Simulation summary

r2SCAN ΔSCF on r2SCAN+rVV10 geometries gives a C atom (in C5HF6O2; bonded to H and 2 C) of reacted hexafluoroacetylacetone (enol) (split into C5HF6O2 (on Hf) and H (on O)) on hydroxylated m-HfO$_{2}$(001) at a bridging OH coverage of 7.6 nm⁻² (surface coverage 0.95 nm⁻²) (remark: not checked against measurements; other products may be lower) a chemical shift ΔE$_{b}$ of the C 1s binding energy relative to the C site bonded to H and 2 C in gas-phase hfacH of -1.97 eV, an initial-state part of the C 1s shift (relative to C bonded to H and 2 C in gaseous Hhfac) of -0.80 eV and a final-state (screening) part of the C 1s shift (relative to C bonded to H and 2 C in gaseous Hhfac) of -1.17 eV.
binary-encounter-Bethe (BEB) theory on Hartree-Fock orbitals with an ωB97M-V threshold predicts that gaseous VEt4 (name: tetraethylvanadium) (remark: not checked against measurements) has a total electron-impact ionization cross section at 50 eV of 24.7 Å², a total electron-impact ionization cross section at 70 eV of 26.3 Å², a total electron-impact ionization cross section at 100 eV of 25.6 Å², a total electron-impact ionization cross section at 200 eV of 20.4 Å², a total electron-impact ionization cross section at 500 eV of 12.0 Å² and a total electron-impact ionization cross section at 1000 eV of 7.29 Å².